Formula  Space group  System  Functional  Work function φ [eV]
LaIr2Al2 (100)  P4/nmm, #129  6.4 Å slab  optB88-vdW  4.21